First-principles data

DFT (r2SCAN) run on TaNbC2 (space group R-3m) finished: density = 11.06 g/cm³, ΔE vs. competing phases = 18 meV per atom, cohesion energy = 8.07 eV atom⁻¹, DOS at E_F = 0.33 per eV per atom
DFT (r2SCAN) run on S2Sc (space group C2/m) finished: density = 2.83 g/cm³, ΔE vs. competing phases = 74 meV per atom, cohesion energy = 5.05 eV atom⁻¹
DFT-PBEsol run on C3OS4Sc8 (space group R-3m) finished: density = 3.87 g/cm³, ΔE vs. competing phases = 15 meV per atom, DOS at E_F = 0.23 per eV per atom
r2SCAN+rVV10 run on beta-GaO(OH) (space group Pmn21) finished: density = 5.47 g/cm³, ΔE vs. competing phases = 10 meV per atom, cohesion energy = 4.54 eV atom⁻¹ [experiment: GaO(OH) (orthorhombic, Pnma): density = 5.2 g/cm³]
DFT (r2SCAN) run on alpha-zinc metaphosphate (space group C2/c) finished: density = 3.63 g/cm³, ΔE vs. competing phases = -37 meV per atom, cohesion energy = 5.01 eV atom⁻¹ [experiment: ZnP2O6 (amorphous): density = 2.88 g/cm³ (melt-quenched glass)]
DFT (r2SCAN) run on C15 HfMo2 finished: density = 11.43 g/cm³, ΔE vs. competing phases = -117 meV per atom, cohesion energy = 6.04 eV atom⁻¹, DOS at E_F = 0.47 per eV per atom [experiment: HfMo2 (phase not stated): density = 11.5 g/cm³ (approximate)]
DFT (r2SCAN) run on orthorhombic zinc tin nitride (space group Pna21) finished: density = 6.52 g/cm³, ΔE vs. competing phases = -69 meV per atom, cohesion energy = 3.64 eV atom⁻¹
r2SCAN+rVV10 run on Nd4O4Se3 (space group Amm2) finished: density = 6.69 g/cm³, ΔE vs. competing phases = -22 meV per atom [experiment: density = 6.86 g/cm³ (X-ray density)]
DFT (r2SCAN) run on LaCdAl (space group C2/m) finished: density = 5.99 g/cm³, ΔE vs. competing phases = 11 meV per atom, cohesion energy = 3.33 eV atom⁻¹, DOS at E_F = 0.47 per eV per atom
DFT (r2SCAN) run on Er2Ni2In (space group P4/mbm) finished: density = 9.88 g/cm³, ΔE vs. competing phases = 28 meV per atom, DOS at E_F = 0.56 per eV per atom
r2SCAN+U run on CrMn2O6Sb (space group R3) finished: density = 5.55 g/cm³, ΔE vs. competing phases = -2 meV per atom
DFT (r2SCAN) run on As2Cs2Si (space group Ibam) finished: density = 4.08 g/cm³, ΔE vs. competing phases = -99 meV per atom, cohesion energy = 2.96 eV atom⁻¹
DFT (r2SCAN) run on BaNa2O6Si2 (space group P21) finished: density = 3.60 g/cm³, ΔE vs. competing phases = 8 meV per atom, cohesion energy = 5.64 eV atom⁻¹
DFT (r2SCAN) run on LaHfPd6 (space group Fm-3m) finished: density = 11.66 g/cm³, ΔE vs. competing phases = 22 meV per atom, cohesion energy = 5.19 eV atom⁻¹, DOS at E_F = 0.12 per eV per atom
DFT (r2SCAN) run on NOs2Zr4 (space group Fd-3m) finished: density = 10.61 g/cm³, ΔE vs. competing phases = 34 meV per atom, cohesion energy = 7.14 eV atom⁻¹, DOS at E_F = 0.34 per eV per atom
DFT (r2SCAN) run on SnTe3Tl2 (space group Pnma) finished: density = 7.11 g/cm³, ΔE vs. competing phases = -16 meV per atom, cohesion energy = 2.70 eV atom⁻¹ [experiment: density = 7.6 g/cm³ (orthorhombic, calculated from lattice parameters, X-ray density)]
DFT (r2SCAN) run on CNb2S MAX phase (space group P63/mmc) finished: density = 6.91 g/cm³, ΔE vs. competing phases = 17 meV per atom, cohesion energy = 6.80 eV atom⁻¹, DOS at E_F = 0.44 per eV per atom
DFT (r2SCAN) run on AlN2Ti3 MAX phase finished: density = 4.64 g/cm³, ΔE vs. competing phases = 15 meV per atom, cohesion energy = 6.04 eV atom⁻¹, DOS at E_F = 0.50 per eV per atom
r2SCAN+rVV10 run on SrLa2Se4 (space group I-42d) finished: density = 5.96 g/cm³, ΔE vs. competing phases = -16 meV per atom, cohesion energy = 5.40 eV atom⁻¹
DFT (r2SCAN) run on Ba6O8Zr (space group I4/mmm) finished: density = 5.88 g/cm³, ΔE vs. competing phases = 24 meV per atom, cohesion energy = 5.73 eV atom⁻¹
DFT (r2SCAN) run on Ba4O12Ti3Zr (space group I4mm) finished: density = 6.06 g/cm³, ΔE vs. competing phases = 7 meV per atom, cohesion energy = 6.55 eV atom⁻¹
DFT (r2SCAN) run on BaCuS3Sc (space group Cmcm) finished: density = 4.43 g/cm³, ΔE vs. competing phases = -67 meV per atom, cohesion energy = 5.03 eV atom⁻¹
DFT (r2SCAN) run on Ga2Se5Sn2 (space group Pna21) finished: density = 5.17 g/cm³, ΔE vs. competing phases = -3 meV per atom, cohesion energy = 3.36 eV atom⁻¹
DFT (r2SCAN) run on Ba3In (space group Pnma) finished: density = 4.12 g/cm³, cohesion energy = 2.44 eV atom⁻¹, DOS at E_F = 0.37 per eV per atom